Calculated properties

| Crystal | Symmetry | Case | Method | ∫(ρ↑ − ρ↓) dV over the atom's Voronoi cell [electrons] |
|---|---|---|---|---|
| monoclinic HfO2 | P21/c | Ba on Hf's site next to W on Hf's site, charge -2, spin 1, about C1 symmetry, nucleus: Hf with 7 O at 1.93 to 2.48 Å, 3.53 Å from the atom with the most spin | r²SCAN on HSE06 geometries | 0.021 |